DFT results

| Crystal | System | Method | Remark | Isotropic C-13 hyperfine coupling of the atom with the most spin at charge state -3 [MHz] |
|---|---|---|---|---|
| near-interface V_Si at the polar faces of 4H-SiC under nitrided SiO2 | 3.8 Å into the 4H-SiC from interface 2, the C face, (000-1), of 4H-SiC against nitrided SiO2, at a site bonded to 4 C | DFT-HSE06 | one site in one model; this method missed its lab check | 131.1 |